Simulation summary

| Formula | Symmetry | Case | Functional | Remark | Result |
|---|---|---|---|---|---|
| MoVF6 (10-10) | R-3, #148 | thickness t = 7.4 Å | r2SCAN+rVV10 | - | net magnetic moment μ 0.6 μB per atom |
| Sc4Ga2CN | P-3m1 | neutral H interstitial, 32-atom cell | r2SCAN | - | density of electronic states g(E) within roughly 0.4 eV on either side of the Fermi level 0.368 states/eV per atom |
| In3AlGa4As4Sb4 | Cm, #8 | - | PBEsol | - | E_f 0.0 eV per atom |
| SnSiGe2 | C222, #21 | - | r2SCAN | - | a-axis length 5.845 Å; b 17.38 Å; c-axis length 5.828 Å |
| Zn2SrP2 (11-20) | P-3m1, #164 | thickness t = 4.0 Å | MACE-MPA-0 (machine-learned potential) | - | E_surf 0.7 J/m^2 |
| Cr2WV | P4/mmm, #123 | neutral Vac_V, 32 atoms per supercell, pure elements as reference | PET-OMat-S (machine-learned potential) | - | formation energy E_f 4.2 eV |
| FeCo (010) | Cmme, #67 | thickness t = 7.9 Å | EAM (force field) | - | E_surf 1.8 J/m^2 |
| Pd3Hf (0001) | R-3m, #166 | thickness t = 11.5 Å | LDA | doubtful: it includes the strain energy of another functional's geometry | E_surf 1.9 J/m^2 |